DFT results

Calculations on a Mn atom (in C5H5Mn; bonded to 5 C, and to 2 O of the surface) of the adsorbed product of the step O-H* + MnCp2 → O-Mn(C5H5)* + CpH on α-cristobalite SiO2(101) slab with single (Q3) silanols at a coverage of 4.9 nm⁻² (coverage 0.61 per nm²) with PBEsol ΔSCF on r2SCAN+rVV10 geometries (remark: not checked against measurements; the product may have lower forms; less sure, as electrons probably drifted into a level that the hole pulls down; about the mean of a spin-split line; less sure for a transition metal in a compound) yield a core-level Mn 2p3/2 binding-energy shift (relative to Mn bonded to 8 C in gaseous Mn(MeCp)(CO)3) of 0.05 eV.
Calculations on a Ga atom (in C4H10Ga; bonded to 2 C, and to 2 O of the surface) of the adsorbed product of the step GaEt3 → GaEt2* + Et* on clean m-HfO2(-111) (coverage 0.76 per nm²) with HSE06 ΔSCF on r2SCAN+rVV10 geometries (remark: not checked against measurements; the product may have lower forms) yield a ΔE_B(Ga 2p3/2) referenced to Ga bonded to 3 C in gas-phase Ga(C2H5)3 of -0.71 eV.
Calculations on Ir on Zn's site in wurtzite ZnO in P63mc (net spin 2 μB at charge +1 and 3 μB at charge 0) with DD-r2SCAN (remark: a lower electronic state was found; such values missed their lab check) yield a Franck-Condon photoionization energy for electron release from charge 0 of 2.31 eV and a vertical emission energy for radiative capture of a hole by the defect in charge state 0 of 1.04 eV.
Calculations on randomly distributed substitutional Mo on Al sites in aluminium (Al) in #225 (5.8 per 100 lattice sites) with DFT-PBEsol yield a root mean square deviation (RMSD) of atomic positions from the lattice sites of 0.09 Å and a largest principal strain against the equal-volume perfect lattice in any cell, good to 2 points of 0.7 %.
Calculations on splitting of chemisorbed AlHF2 into adsorbed AlF2 and a hydrogen adatom on Al-terminated Ni2Al3(10-11) with rev-vdW-DF2 (remark: this method puts whole depositions too far uphill) yield a ΔE_rxn (species adsorbed separately) of 0.30 eV.
Calculations on Cd substituting for Ga in monoclinic gallium sesquioxide (charge 0, spin 1/2, on the Ga site with 6 O at a mean 2.00 Å, about C1 symmetry, nucleus: Ga with 6 O at 1.94 to 2.03 Å, 2.02 Å from the atom with the most spin) with r2SCAN on HSE06 geometries yield a ⁶⁹Ga quadrupolar coupling constant C_Q of 8.76 MHz and a net unpaired spin inside the atomic Voronoi polyhedron of -0.004 electrons.
Calculations on Au on Si's site next to Se on Si's site in diamond cubic Si in Fd-3m (charge +2, spin 1/2, about Cs symmetry, nucleus: Se with 3 Si at 2.43 Å and 1 Au at 2.71 Å, part of the defect, 4.18 Å from the atom with the most spin) with PBEsol on HSE06 geometries (remark: the isotropic part lacks core polarization; in a test radical the isotropic part was over 25% off the all-electron value) yield an A_iso(⁷⁷Se) of -3.57 MHz and a ⁷⁷Se dipolar hyperfine constant T (A∥ = A_iso + 2T) of 3.39 MHz.
Calculations on a bilayer of PtSSe (S-Pt-Se from the bottom) on PtSSe (Se-Pt-S from the bottom) in AcB CbA stacking (sites lettered from the bottom, anions in capitals) with r2SCAN+rVV10 (remark: not checked against measurements) yield a valence band maximum with respect to the top-side vacuum level, at 0.25 of the Γ→K distance of -5.384 eV, a projected weight of the highest-energy valence band state on layer 1 from the bottom of 50 %, a projected weight of the highest-energy valence band state on layer 2 from the bottom of 50 %, a CBM energy at 0.73 of the distance from Γ to K, referenced to the top-surface vacuum level of -4.336 eV, a share of the CBM partial charge density in layer 1 from the bottom of 50 % and a share of the CBM partial charge density in layer 2 from the bottom of 50 %.
With r2SCAN+rVV10 on r2SCAN geometries, we obtain for the recoil ejection of S from the surface of (111)-oriented copper with 1.5 × 10¹⁴ sulfur atoms/cm² added to its bare surface (kick along the outward normal to the S atom, which has 3 S-Cu bonds to the surface and is outermost, 0.66 nm² cell at 0 K) (remark: the same calculation in r2SCAN missed its lab check on differences between elements' cohesive energies) an energy to remove a neutral S atom to infinity without relaxation of 4.76 eV.
With DFT-r2SCAN, we obtain for (111) cleavage of PdCu in #221 (remark: this method missed its lab check; leaves out plastic flow and lattice trapping) an ideally brittle (Griffith) mode I toughness, minimised over crack front orientation of 0.78 MPa m^0.5 and a Griffith K_Ic for the toughest crack-front direction of 0.83 MPa m^0.5.
With r2SCAN+rVV10, we obtain for the reaction Si-O + NH3 → Si-NH2 + H-O of one molecule with one Si-O bond in amorphous Y2Si2O7 (at one 1.64 Å bond picked as typical, with the attacked Si bonded to 4 O, and the leaving O to 1 Si and 2 Y at angles of 121° and 128° to the bond) (remark: a learned potential made the glass; other bonds change too; the highest of 4 saddles; the H passes by way of another atom; rough, as the saddle's unstable mode wasn't resolved; a higher saddle may lie on the way) a change in zero-point energy from the isolated gas molecule and empty glass to the transition state of 0.10 eV.
With r2SCAN with semicore states, we obtain for an O atom (bonded to 3 Zn at 1.87 to 1.92 Å) in amorphous InZnO_x (In/Zn = 1/2) (defect-free, quenched sample 5) (remark: such values missed their lab check; a learned potential made the glass) a ¹⁷O C_Q of 2.42 MHz.
Calculations on the sublimation Zr2(thd)2(OiPr)6(s) → Zr2(thd)2(OiPr)6(g) (molecular crystal, space group P-1, 1 formula unit per primitive cell, an ordered model of a disordered crystal) with rev-vdW-DF2 (remark: this method missed its lab check on differences between like compounds) yield a zero-point energy change on sublimation of -1.7 kJ/mol.
With LC-ωPBE-D3(BJ)/SMD//B3LYP-D4, we obtain for H3O⁺-assisted hydrolysis of Si(OH)2F–OSi(OH)3 (a cluster mimicking SiO2) at the Si–O bond in water (1 further explicit water, etchant at 1 mol/L, associative path) (remark: this method missed its lab check; the change with temperature is unreliable; with so few waters the barrier may be far off) a log10 of the per-bond transition state theory rate in s⁻¹ at 80 °C in 1 M etchant of -2.1 and a log10 of the per-bond transition state theory rate in s⁻¹ at 160 °C in 1 M etchant of -1.1.
With PBEsol on r2SCAN geometries, we obtain for Sn substituting for W in tungsten mononitride (WN) in #221 (rich limits set by the pure elements or spontaneous vacancies, ignoring other compounds) (remark: not checked against measurements) a heat of solution of bulk tin at the W-rich limit of 4.13 eV and a heat of solution of bulk tin at the N-rich limit of 3.04 eV.
Calculations on Cu substituting for Pb in rock-salt lead monoselenide in #225 with DFT-HSE06 yield a closest copper–selenium distance, charge state -1 of 2.42 Å and a Δr(Cu) from the lattice site, q = -1 of 1.36 Å.